With HSE06 on r²SCAN geometries, we obtain for an O atom (bonded to 1 In and 3 Zn; 2.22 Å from the defect) at an O vacancy (charge 0; the missing O was bonded to 4 Zn; nearest metals Zn at 1.6 Å, Zn at 1.7 Å, Zn at 1.8 Å, Zn at 2.0 Å and Zn at 3.4 Å) in amorphous In-Zn mixed oxide with a molar In-to-Zn ratio of 1:5 (remark: such values missed their lab check; a learned potential made the glass) a ¹⁷O quadrupole coupling constant (C_Q) of 1.72 MHz.
Calculations on one additional F atom incorporated in an amorphous WSi₂ matrix (average over simulation cells, zero-point energy not included) with RPBE on rescaled r²SCAN geometries (remark: not checked against measurements; a cell of the glass isn't fully settled; a most stable site has a host atom moved to another place, and a lower one may have been missed; a learned potential made the glass) yield a solution energy per atom at the most stable site relative to F₂ gas of -2.29 eV.